Neutral V_Ba (9-fold site) in Ba8Pt5 (Amm2) (supercell of 26 atoms) was studied in r2SCAN meta-GGA, where its density of states within about 0.4 eV of the Fermi energy equals 0.593 states/eV per atom.
Within GGA-PBEsol, Cd_Ag in SrMg4AgZn2 (R-3m) (Cd doping level: 14.3%) is found to have a density of states within about 0.4 eV of the Fermi energy of 0.444 states/eV per atom.
Ca2Pd4AlGe3 (P-4m2) was studied in rev-vdW-DF2, where its density of states within about 0.4 eV of the Fermi energy equals 0.509 states/eV per atom.
Within r2SCAN-L, In3Sn (Pm-3m) (remark: doubtful) is found to have a density of states within about 0.4 eV of the Fermi energy of 0.547 states/eV per atom.
P_As in Th3P4-type Pa3As4 (substituted fraction x = 1/16) was studied in HISS, where its density of states within about 0.4 eV of the Fermi energy equals 0.818 states/eV per atom.
Within BEEF-vdW, Mg_Ni in PdNiGe (P4/nmm) (substituted fraction x = 1/8) is found to have a density of states within about 0.4 eV of the Fermi energy of 0.383 states/eV per atom.
BaCuPd2O4 (Ama2) was studied in GGA-PBEsol, where its density of states within about 0.4 eV of the Fermi energy equals 0.494 states/eV per atom and its formation energy referenced to the Pm-3n phases of BaCu3O4 and BaPd3O4 equals -14.74 meV atom⁻¹.
Within GGA-PBEsol, Y_Hf in HfZrAsP (P-3m1) (substituted fraction x = 1/8) is found to have a density of states within about 0.4 eV of the Fermi energy of 0.280 states/eV per atom.
Within GGA-PBEsol, Hg_Al in MgZnGaAl2 (I4mm) (substituted fraction x = 1/10) is found to have a density of states within about 0.4 eV of the Fermi energy of 0.243 states/eV per atom.
Within r2SCAN+rVV10, Ge_Si in CaNi3Si2 (P6/mmm) (substituted fraction x = 1/12) is found to have a density of states within about 0.4 eV of the Fermi energy of 0.535 states/eV per atom.
Hf substituting for Zr in MgZrAuAg (F-43m) (1 in 8) was studied in GGA-PBEsol, where its density of states within about 0.4 eV of the Fermi energy equals 0.478 states/eV per atom.
Neutral Y_Ru (site 2 of 2) in Y5Ru2Au (Fmmm) (supercell of 32 atoms) was studied in r2SCAN+SOC, where its density of states within about 0.4 eV of the Fermi energy equals 0.855 states/eV per atom.
Within HISS, Ta3MoAs3P (Cm) is found to have a density of states within about 0.4 eV of the Fermi energy of 0.301 states/eV per atom.
Within r2SCAN+SOC, LaPtAl (Pnma) is found to have a density of states within about 0.4 eV of the Fermi energy of 0.494 states/eV per atom.
Within GGA-PBEsol, Ni substituting for Pd in PdAl5 (I4/mcm) (1 in 8) is found to have a density of states within about 0.4 eV of the Fermi energy of 0.278 states/eV per atom.
Neutral V_Pt (14-fold site) in Pt3Ni4Ge4 (P3m1) (supercell of 33 atoms) was studied in GGA-PBEsol, where its density of states within about 0.4 eV of the Fermi energy equals 0.510 states/eV per atom.
Within vdW-DF2, Ti3TaNb2GeSi2 (Amm2) is found to have a density of states within about 0.4 eV of the Fermi energy of 0.827 states/eV per atom and a formation energy referenced to the P-62m phases of Ti3Nb3GeSi2 and Ti3Ta3GeSi2 of -0.302 meV atom⁻¹.
Sb_Pt in fluorite-type PtSn2 (substituted fraction x = 1/8) was studied in OFR2 (remark: doubtful), where its density of states within about 0.4 eV of the Fermi energy equals 0.490 states/eV per atom.
SrMg2Rh2 (I4/mmm) was studied in r2SCAN+D3(BJ)-ATM, where its density of states within about 0.4 eV of the Fermi energy equals 0.466 states/eV per atom.
Zr5Al3 (I4/mcm) was studied in OFR2, where its density of states within about 0.4 eV of the Fermi energy equals 1.093 states/eV per atom.
Cl substituting for O in Y3O (R-3c) (1 in 8) was studied in BEEF-vdW, where its density of states within about 0.4 eV of the Fermi energy equals 1.099 states/eV per atom.
Within GGA-PBEsol, LaPd2Al3 (P6/mmm) is found to have a density of states within about 0.4 eV of the Fermi energy of 0.489 states/eV per atom.
Within mBEEF, LaNiCu11 (P-1) is found to have a density of states within about 0.4 eV of the Fermi energy of 0.354 states/eV per atom.
AuAg12Sn3 (Amm2) was studied in DFT-LDA, where its density of states within about 0.4 eV of the Fermi energy equals 0.286 states/eV per atom.